r²SCAN+rVV10 predicts that a slab model of the orthorhombic Pca21 HfO2 (111) surface (free-standing, 8 cation layers) (Ps along c, 1 × (F⁻ adsorbed on the + face, F replacing O on the − face) per cell of area 45 Å²) (remark: not checked against measurements) has a cation interlayer distance d_1,2, counted from the positive polar face of 2.942 Å, a cation interlayer distance d_2,3, counted from the positive polar face of 2.937 Å, a cation interlayer distance d_3,4, counted from the positive polar face of 2.939 Å, a cation interlayer distance d_4,5, counted from the positive polar face of 2.939 Å, a cation interlayer distance d_5,6, counted from the positive polar face of 2.939 Å and a cation interlayer distance d_6,7, counted from the positive polar face of 2.944 Å.
r²SCAN+rVV10 predicts that a free-standing (-111) slab of monoclinic (P21/c) Hf0.5Zr0.5O2 with 5 cation layers (ordered in alternate Hf and Zr planes, surface peroxide formed by adding 4 O per face to a 44 Å² cell) (remark: not checked against measurements) has an interlayer spacing between cation layers 1 and 2 (numbered from the surface with the higher vacuum level) of 3.162 Å, an interlayer spacing between cation layers 2 and 3 (numbered from the surface with the higher vacuum level) of 3.140 Å, an interlayer spacing between cation layers 3 and 4 (numbered from the surface with the higher vacuum level) of 3.140 Å and an interlayer spacing between cation layers 4 and 5 (numbered from the surface with the higher vacuum level) of 3.168 Å.